Simulation summary

Au2Hg2Sc2TeS5 (P1) by GGA-PBEsol → shear modulus (Hill average) 9.90 GPa, Young's modulus (Hill average) 26.49 GPa, Poisson's ratio (Hill average) 0.339, longitudinal speed of sound in a polycrystal 2.473 km/s, transverse speed of sound in a polycrystal 1.222 km/s